Calculated properties

second transition state in the aqueous cleavage of the Si-Cl bond of Si(SiH3)3-Cl (a cluster model of silicon after a halogen's etch) by OH⁻, 4 further explicit waters, etchant at 1 mol/L, associative path; at this point: Si-Cl breaks and 2 H transfers; ωB97M-V/SMD//B3LYP-D4; Si-Cl Wiberg bond order (bond to the leaving group): 0.23; intrinsic atomic orbital charge on the central Si: 0.38 e; intrinsic atomic orbital charge on the leaving Cl: -0.72 e